First-principles data

Within r2SCAN meta-GGA, Si (Fd-3m, no. 227) ((111)[11-2] shear loading, all other σij = 0) is found to have a Si–Si distance for the most elongated Si–Si neighbor pair under 17.5% shear strain of 2.379 Å, a Si–Si distance for the most elongated Si–Si neighbor pair under 21% shear strain of 2.386 Å, a Si–Si distance for the most elongated Si–Si neighbor pair under 24.5% shear strain of 2.394 Å, a Si–Si distance for the most elongated Si–Si neighbor pair under 28% shear strain of 2.402 Å, a Si–Si distance for the most elongated Si–Si neighbor pair under 31.5% shear strain of 2.409 Å and a Si–Si distance for the most elongated Si–Si neighbor pair under 35% shear strain of 2.416 Å.